Calculated properties

When Ba1 Mn1 Si1 (P4/nmm, #129) is calculated with r2SCAN+rVV10, the E_f is -0.43 eV/atom. We ran r²SCAN on α-titanium(II) oxide (C2/m, #12) and found that its E_f is -2.75 eV/atom. In experiments on TiO (C2/m), the formation enthalpy is -519.61 kJ/mol, or -2.6927 eV/atom (s-A (low-temperature), 298 K). When Ca4 O11 Ti4 (P1, #1) is calculated with r²SCAN, the E_f is -3.30 eV/atom. When Ba1 Ir2 O6 (P-31m, #162) is calculated with r²SCAN, the E_f is -1.41 eV/atom. When dizirconium silicide (I4/mcm, #140) is calculated with r²SCAN, the E_f is -0.83 eV/atom. As measured, it has a formation enthalpy of -210 kJ/mol (298 K). We ran r2SCAN+rVV10 on Nb2 Se9 (P-1, #2) and found that its E_f is -0.59 eV/atom. When a chemically disordered alloy of Sc₂Te₁.₅S₁.₅ (Fddd, #70) is calculated with r2SCAN+rVV10, the E_f is -1.77 eV/atom. When a chemically disordered alloy of ZnSn(As₁₋ₓPₓ)₂ (x = 0.25) (I-42d, #122) is calculated with r2SCAN+rVV10, the E_f is -0.25 eV/atom.